DFT results

gas-phase protolysis Ir(EtCp)(chd) + HCl → Ir(chd)Cl + EtCpH, EtCpH: 1-ethylcyclopentadiene, chd: 1,3-cyclohexadiene by transition-state theory with Eckart tunneling on PBE0-D3(BJ)//ωB97X-D3(BJ) (remark: the same calculation in ωB97M-V missed its lab check on rates) -> log10 k_HPL at 100 °C (k in cm³/molecule/s) -28.3, log10 k_HPL at 200 °C (k in cm³/molecule/s) -25.1, log10 k_HPL at 300 °C (k in cm³/molecule/s) -23.1, log10 k_HPL at 400 °C (k in cm³/molecule/s) -21.6
amorphous InGaZnO4 of low density (5.53 g/cm³), O atom (bonded to 2 Ga and 1 Zn at 1.83 to 1.99 Å), defect-free, quenched sample 6 by r²SCAN with semicore states (remark: such values missed their lab check; a learned potential made the glass) -> oxygen-17 quadrupolar coupling C_Q 4.66 MHz
P_Si in δ-Ni2Si(100) (Ni termination, depth 3.5 Å), axes b < a < c by rev-vdW-DF2 (remark: this method missed its lab check on pure metals; the clean slab may be magnetic) -> formation energy of substitutional P at the Si site relative to PH3(g) − 3/2 H2(g) and Si(s) -0.03 eV
two-atom system of uncharged He and Y in free space, lowest electronic state found, head-on collision, by centre-of-mass energy by scalar-relativistic PBE0 (remark: not checked against measurements) -> distance of closest approach at 1000 eV 0.2525 Å, distance of closest approach at 3000 eV 0.143 Å
AlN(0001) with NH2 (θ = 3/4) and NH3 (θ = 1/4) coadsorbed on separate top-layer Al atoms, Cl atom (bonded to Al of the surface; accepting 4 H bonds from N) of reacted SiCl4 (split into Cl3H2NSi (with NH2 from the slab, with no bond to the surface) and Cl (on Al)), coverage 1.00 per nm² by PBEsol ΔSCF on r²SCAN+rVV10 geometries (remark: its lab check passed, but had no case like this; the slab has an unscreened polarization field; the slab's own field lowers the top's lines by roughly 0.55 eV against the substrate's; other products may be lower) -> Cl 2p3/2 XPS peak position on a binding-energy scale zeroed at the adsorbate-free surface's vacuum level and calibrated with one measured line 202.98 eV
a-InGaO (In:Ga = 1:5), Ga atom (bonded to 4 O; 3.37 Å from the defect) at interstitial H (charge -1; as a hydroxyl; nearest metals Ga at 2.5 Å, Ga at 2.5 Å, Ga at 2.7 Å, Ga at 3.0 Å and Ga at 3.1 Å) by r2SCAN meta-GGA (remark: such values missed their lab check; a learned potential made the glass; metals trap two of the electrons, and in HSE06 such forms are almost never as stable as charge +1; includes a lasting rearrangement of the glass) -> ⁷¹Ga quadrupole coupling C_Q (eQV_zz/h) -14.1 MHz, η (EFG) 0.53
gaseous Y(NH2)2, name: diamidoyttrium by ωB97X-D3(BJ) -> centre-to-ligand Y–N distance 2.127 Å, N-Y-N bond angle 116 degrees
adsorbed nickel cluster of 2 atoms on the clean Ta-terminated θ-TaN(0001) surface, lowest form found, unreacted with the surface by DFT (PBEsol) (remark: the same calculation in r2SCAN+rVV10 missed its lab check) -> island binding energy per atom with respect to well-separated adatoms (> 0 if bound) 0.02 eV, single-atom removal energy, referenced to an isolated adatom on the surface 0.03 eV, formation energy per atom with respect to bulk metal -0.21 eV, cohesive energy per atom of the adsorbed cluster, including its bonding to the surface, vs. free atoms (positive = bound) 5.67 eV
a-In–Ga–Zn–O with cation ratio In:Ga:Zn = 4:1:1, O atom (bonded to 2 In and 1 Ga; 3.75 Å from the defect) at interstitial H (charge -1; as a hydroxyl; nearest metals In at 2.4 Å, Zn at 2.5 Å, In at 2.5 Å, In at 2.8 Å and In at 2.9 Å) by r2SCAN meta-GGA (remark: not checked against measurements; a learned potential made the glass; metals trap two of the electrons, and in HSE06 such forms are almost never as stable as charge +1; includes a lasting rearrangement of the glass; without the cell's charged background, about 0.2 eV higher per unit of positive charge; with the core hole its sign may differ) -> initial-state O 1s core-level shift (CLS) from the mean O binding energy in the defect-free film 0.00 eV, O 1s binding energy shift without final-state effects, relative to the same atom in the absence of the defect 0.04 eV
a-InGaO (In:Ga = 3:1), O atom (bonded to 2 In and 1 Ga; 3.63 Å from the defect) at interstitial H (charge -1; as a hydroxyl; nearest metals In at 2.6 Å, In at 2.8 Å, In at 2.8 Å, In at 2.9 Å and Ga at 3.0 Å) by r2SCAN meta-GGA (remark: such values missed their lab check; a learned potential made the glass; the structure isn't a minimum in HSE06; it may ionize in a larger cell; metals trap two of the electrons, and in HSE06 such forms are almost never as stable as charge +1; includes a lasting rearrangement of the glass) -> oxygen-17 quadrupolar coupling C_Q 4.81 MHz, η (EFG) 0.60
amorphous Si44N62H26 (a model of SiN:H at 20 at.% H concentration), one H2O molecule, at one cell's bottleneck, centred 0.62 Å from the nearest atom of the undisturbed glass, closest contact H to H 1.40 Å by PBE0-D3(BJ) on r²SCAN+rVV10 geometries (remark: not checked against measurements; the glass is a bond-switching model; for the intact gas, which may also react with the glass) -> bottleneck energy of the easiest permeation path through the glass, relative to the permeant in vacuum 1.67 eV, diffusion energy barrier ΔE_diff (top of the easiest pathway through the glass, with the lowest-energy site as zero) 2.32 eV
Ru(0001), with a full layer of H in fcc hollows, Ru atom (in HO4Ru; bonded to 4 O) of reacted RuO4 (turned into HO4Ru (with H from the slab, on Ru)), coverage 0.99 per nm² by r²SCAN ΔSCF on r²SCAN+rVV10 geometries (remark: not checked against measurements; other products may be lower; less sure for a transition metal in a compound) -> Ru 3d5/2 binding energy shift relative to Ru bonded to 4 O in gas-phase RuO4, with the work function of the adsorbate-free surface added -7.81 eV, initial-state (IS) shift of the Ru 3d5/2 core-electron binding energy from that of Ru attached to 4 O in gaseous RuO4, corrected by adding the adsorbate-free surface's work function -3.49 eV, relaxation contribution to the Ru 3d5/2 chemical shift relative to Ru bonded to 4 O in the free RuO4 molecule, after addition of the adsorbate-free substrate's work function -4.32 eV